Calculated properties

G₀W₀@r²SCAN, before the exciton gives Cd8Be8O15Se (C2) a one-shot GW bandgap before subtracting the exciton binding energy of 2.56 eV. G₀W₀@r²SCAN, before the exciton gives BiZn2VO6 (P-1) a one-shot GW bandgap before subtracting the exciton binding energy of 4.66 eV. G₀W₀@r²SCAN, before the exciton gives clinopyroxene calcium magnesium metasilicate a one-shot GW bandgap before subtracting the exciton binding energy of 8.52 eV. G₀W₀@r²SCAN, before the exciton predicts that layered alpha-lithium aluminate has a one-shot GW bandgap before subtracting the exciton binding energy of 10.13 eV. G₀W₀@r²SCAN, before the exciton predicts that Cd2SiO4 (Fddd) has a one-shot GW bandgap before subtracting the exciton binding energy of 3.80 eV. G₀W₀@r²SCAN, before the exciton predicts that sinoite (disilicon dinitride oxide) has a one-shot GW bandgap before subtracting the exciton binding energy of 7.63 eV. G₀W₀@r²SCAN, before the exciton gives LuCl3 (P63/mmc) a one-shot GW bandgap before subtracting the exciton binding energy of 6.50 eV. G₀W₀@r²SCAN, before the exciton gives Ba3SbBO3 (P6_3/mmc) a one-shot GW bandgap before subtracting the exciton binding energy of 2.98 eV. G₀W₀@r²SCAN, before the exciton predicts that CsYMo2O8 (P2/c) has a one-shot GW bandgap before subtracting the exciton binding energy of 5.91 eV. G₀W₀@r²SCAN, before the exciton predicts that β-Zr2N2S has a one-shot GW bandgap before subtracting the exciton binding energy of 1.51 eV. G₀W₀@r²SCAN, before the exciton gives Mg2Si (Fm-3m) a one-shot GW bandgap before subtracting the exciton binding energy of 0.77 eV. G₀W₀@r²SCAN, before the exciton predicts that orthorhombic distrontium silicide (Pnma) has a one-shot GW bandgap before subtracting the exciton binding energy of 0.93 eV.